First-principles data

## low-density non-crystalline InGaZnO$_{4}$ (mass density 4.75 g/cm³), Ga atom (with a share of the trapped electrons; neighbours O at 1.87, 1.89 and 1.94 Å; nearest metal In at 2.95 Å; 1.7 Å from the defect) at an O vacancy (charge 0; the missing O was bonded to 1 In, 1 Ga and 1 Zn; nearest metals In at 1.7 Å, Ga at 1.7 Å, Zn at 2.4 Å, Ga at 3.0 Å and Zn at 3.7 Å)
r2SCAN ΔSCF results
remark: not checked against measurements; a learned potential made the glass
Ga 2p BE shift vs. mean Ga BE of the defect-free film: -0.18 eV

## amorphous In-Ga-Zn oxide (In:Ga:Zn = 1:3:2), Ga atom (with a share of the trapped electrons; neighbours O at 1.88, 1.90 and 1.98 Å; nearest metal Ga at 2.57 Å; 1.41 Å from the defect) at an O vacancy (charge 0; the missing O was bonded to 3 Ga; nearest metals Ga at 1.4 Å, Ga at 1.7 Å, Ga at 1.9 Å, Zn at 3.5 Å and Zn at 3.5 Å)
r2SCAN ΔSCF results
remark: not checked against measurements; a learned potential made the glass
Ga 2p BE shift vs. mean Ga BE of the defect-free film: -0.10 eV

## monoclinic gallium oxide, point defect C$_\text{i}$, charge +4, atom: Ga with 6 O at 1.84 to 2.36 Å, 2.6 Å from the defect
r2SCAN ΔSCF results
remark: such values missed their lab check, which had only other elements
Ga 2p core-level shift relative to the same site in the perfect crystal: 2.33 eV
Ga 2p binding energy minus its site-averaged value in the defect-free lattice: 2.28 eV
initial-state Ga 2p binding-energy shift with respect to the corresponding site in the pristine crystal: 2.39 eV
screening contribution to the Ga 2p binding-energy shift with respect to the corresponding site in the pristine crystal: -0.06 eV

## amorphous In-Ga oxide (In:Ga = 1:1), random atom, defect-free
HSE06 ΔSCF on r2SCAN geometries results
remark: not checked against measurements; a learned potential made the glass
Ga 2p ⟨ΔE$_{b}$⟩ over 8 sites (zero at the mean Ga binding energy of the film without defects): 0.05 eV
XPS binding-energy shift of Ga 2p from the gallium average in the defect-free film (lowest value among 8 sites): -0.33 eV
ΔBE(Ga 2p) relative to the Ga mean in the defect-free film (max of 8 sites): 0.30 eV
1σ width of the Ga 2p core-level shift (CLS) distribution for 8 sites: 0.22 eV
Ga 2p core-level shift (CLS) averaged over the 5 sites with 4 O as bonded neighbours and referenced to the mean Ga binding energy in the defect-free film: 0.18 eV
Ga 2p core-level shift (CLS) averaged over the 3 sites with 5 O as bonded neighbours and referenced to the mean Ga binding energy in the defect-free film: -0.17 eV

## amorphous In-Ga-Zn oxide (In:Ga:Zn = 2:3:1), Ga atom (neighbours O at 1.89, 1.90, 1.90 and 2.00 Å; H at 1.69 Å; nearest metal Ga at 2.87 Å; 1.69 Å from the defect) at an O vacancy holding one H (charge -1; as H on metal; the missing O was bonded to 1 In and 2 Ga; nearest metals Ga at 2.0 Å, In at 2.1 Å, Ga at 2.2 Å, Ga at 2.6 Å and Ga at 3.4 Å)
HSE06 ΔSCF on r2SCAN geometries results
remark: not checked against measurements; a learned potential made the glass; it may ionize in a larger cell; metals trap two of the electrons, and in HSE06 such forms are almost never as stable as charge +1; without the cell's charged background, about 0.2 eV higher per unit of positive charge
Ga 2p BE shift vs. mean Ga BE of the defect-free film: -0.22 eV

## amorphous In-Ga-Zn oxide (In:Ga:Zn = 1:2:1), Ga atom (with a share of the trapped electrons; neighbours O at 1.85, 1.87 and 1.95 Å; nearest metal In at 2.56 Å; 1.63 Å from the defect) at an O vacancy (charge 0; the missing O was bonded to 1 In, 2 Ga and 1 Zn; nearest metals Ga at 1.6 Å, In at 1.7 Å, Ga at 2.1 Å, Zn at 2.5 Å and Zn at 3.6 Å)
HSE06 ΔSCF on r2SCAN geometries results
remark: not checked against measurements; a learned potential made the glass
Ga 2p BE shift vs. mean Ga BE of the defect-free film: -0.78 eV